intermetallic Ti3NbIr2 in No. 123
functional: DFT-r2SCAN
remark: 58% if the elements aren't told apart
fractional area of the dominant set of symmetry-equivalent faces on the Wulff polyhedron: 30.1 %

intermetallic AgAu in No. 166
functional: r²SCAN+rVV10
remark: 51% if the elements aren't told apart
fractional area of the dominant set of symmetry-equivalent faces on the Wulff polyhedron: 34 %

intermetallic Ta6Nb5Rh in No. 71
functional: DFT-r2SCAN
remark: 67% if the elements aren't told apart
fractional area of the dominant set of symmetry-equivalent faces on the Wulff polyhedron: 40 %

intermetallic Fe3Pd8 in No. 12
functional: DFT-r2SCAN
remark: 65% if the elements aren't told apart
fractional area of the dominant set of symmetry-equivalent faces on the Wulff polyhedron: 33 %

hafnium tin oxide (Hf3SnO8) in No. 1
functional: DFT-r2SCAN
fractional area of the dominant set of symmetry-equivalent faces on the Wulff polyhedron: 23 %
equilibrium crystal shape (ECS) flatness: 1.154

intermetallic Fe3Co in No. 123
functional: DFT-r2SCAN
remark: 38% if the elements aren't told apart
fractional area of the dominant set of symmetry-equivalent faces on the Wulff polyhedron: 25 %

C4H4N8 in P21/c
functional: DFT-r2SCAN
fractional area of the dominant set of symmetry-equivalent faces on the Wulff polyhedron: 64 %
elongation of the crystal's equilibrium form: 1.09

yttrium zirconium nitride (YZr2N3) in No. 12
functional: DFT-r2SCAN
remark: 100% if the elements aren't told apart
fractional area of the dominant set of symmetry-equivalent faces on the Wulff polyhedron: 67 %

Zr5BN4 in No. 87
functional: DFT-r2SCAN
remark: 94% if the elements aren't told apart
fractional area of the dominant set of symmetry-equivalent faces on the Wulff polyhedron: 60.7 %

yttrium gallium germanide (Y2Ga3Ge) in No. 25
functional: r²SCAN+rVV10
remark: 82% if the elements aren't told apart
fractional area of the dominant set of symmetry-equivalent faces on the Wulff polyhedron: 54 %

MnCo2Ni8 in C2/m
functional: DFT-r2SCAN
remark: 69% if the elements aren't told apart
fractional area of the dominant set of symmetry-equivalent faces on the Wulff polyhedron: 35 %

silver zinc indium telluride (AgZnInTe3) in No. 8
functional: r²SCAN+rVV10
fractional area of the dominant set of symmetry-equivalent faces on the Wulff polyhedron: 36 %

copper telluride (Cu15Te8) in No. 156
functional: DFT-r2SCAN
fractional area of the dominant set of symmetry-equivalent faces on the Wulff polyhedron: 61 %
elongation of the crystal's equilibrium form: 1

In4SbTe3 in I4/mmm
functional: DFT-r2SCAN
remark: 94% if the elements aren't told apart
fractional area of the dominant set of symmetry-equivalent faces on the Wulff polyhedron: 63 %

scandium hafnium silicide (ScHf5Si4) in No. 83
functional: DFT-r2SCAN
remark: 30% if the elements aren't told apart
fractional area of the dominant set of symmetry-equivalent faces on the Wulff polyhedron: 18 %

intermetallic Li2Ag5Cd5 in No. 156
functional: r²SCAN+rVV10
remark: 49% if the elements aren't told apart
fractional area of the dominant set of symmetry-equivalent faces on the Wulff polyhedron: 27 %

ε1-copper germanide
functional: DFT-r2SCAN
remark: 44% if the elements aren't told apart
fractional area of the dominant set of symmetry-equivalent faces on the Wulff polyhedron: 28 %

SnHgCu2TeSe3 in No. 8
functional: r²SCAN+rVV10
remark: 32% if the elements aren't told apart
fractional area of the dominant set of symmetry-equivalent faces on the Wulff polyhedron: 19 %

yttrium thorium nitride (Y4ThN5) in No. 87
functional: DFT-r2SCAN
remark: 100% if the elements aren't told apart
fractional area of the dominant set of symmetry-equivalent faces on the Wulff polyhedron: 67 %

scandium zirconium oxide (Sc3ZrO) in No. 8
functional: DFT-r2SCAN
remark: 46% if the elements aren't told apart
fractional area of the dominant set of symmetry-equivalent faces on the Wulff polyhedron: 24 %

titanium vanadium carbide (Ti5VC6) in No. 12
functional: DFT-r2SCAN
remark: 100% if the elements aren't told apart
fractional area of the dominant set of symmetry-equivalent faces on the Wulff polyhedron: 67 %

intermetallic FeCo6 in No. 148
functional: DFT-r2SCAN
remark: 44% if the elements aren't told apart
fractional area of the dominant set of symmetry-equivalent faces on the Wulff polyhedron: 34 %

iridium osmium telluride (Ir2OsTe8) in No. 2
functional: r²SCAN+rVV10
remark: 33% if the elements aren't told apart
fractional area of the dominant set of symmetry-equivalent faces on the Wulff polyhedron: 12 %

Hf6ON in No. 148
functional: r²SCAN+rVV10
remark: 56% if the elements aren't told apart
fractional area of the dominant set of symmetry-equivalent faces on the Wulff polyhedron: 30 %

SmHfF7 in P21
functional: DFT-r2SCAN
remark: with most of the surface rearranged
fractional area of the dominant set of symmetry-equivalent faces on the Wulff polyhedron: 43 %
equilibrium crystal shape (ECS) flatness: 1.51

TiNb6Mo3 in C2/m
functional: DFT-r2SCAN
remark: 67% if the elements aren't told apart
fractional area of the dominant set of symmetry-equivalent faces on the Wulff polyhedron: 24 %

MgZr4N5 in I4/m
functional: DFT-r2SCAN
remark: 100% if the elements aren't told apart
fractional area of the dominant set of symmetry-equivalent faces on the Wulff polyhedron: 67 %

scandium bismuth telluride (Sc3Bi2Te) in No. 12
functional: r²SCAN+rVV10
remark: 100% if the elements aren't told apart
fractional area of the dominant set of symmetry-equivalent faces on the Wulff polyhedron: 67 %

Sc3SbSe2 in C2/c
functional: DFT-r2SCAN
remark: 100% if the elements aren't told apart
fractional area of the dominant set of symmetry-equivalent faces on the Wulff polyhedron: 67 %

Nd4AsS3 in No. 139
functional: r²SCAN+rVV10
remark: 100% if the elements aren't told apart
fractional area of the dominant set of symmetry-equivalent faces on the Wulff polyhedron: 67 %

intermetallic Fe4Ir in No. 87
functional: DFT-r2SCAN
remark: 40% if the elements aren't told apart
fractional area of the dominant set of symmetry-equivalent faces on the Wulff polyhedron: 28 %

intermetallic TaMn3 in No. 156
functional: DFT-PBEsol
remark: 28% if the elements aren't told apart
fractional area of the dominant set of symmetry-equivalent faces on the Wulff polyhedron: 18 %